Calculations on diffusion of the Si self-interstitial along the coincidence interface of B20 CoSi(001) with Ru(0001) (matched at 5:15 surface cells, rotated by 11.6°, Ru strained by 2.5% and -1.4%) with r2SCAN meta-GGA (remark: this method missed its lab check; an idealized interface; the host has moments that may be an artifact; not relaxed in its magnetic state; the interface was relaxed in a higher electronic state) yield a migration barrier (along [100]) of 1.89 eV and a migration barrier (along [010]) of 1.89 eV.
Calculations on Si–O bond cleavage in Si(OH)F2-OSiH3 (a cluster model of SiO2) by F⁻ in aqueous solution (no further explicit waters, etchant at 1 mol/L, associative path) with ωB97M-V/SMD//B3LYP-D4 (remark: this method missed its lab check; with so few waters the separated reactants lie too high, so the etchant seems too reactive) yield a Gibbs energy barrier at 25 °C (largest rise from the reactants or any minimum reached first) of 93.3 kJ/mol and a log10 of the Eyring rate per bond in s⁻¹ (25 °C, 1 mol/L of etchant) of -3.5.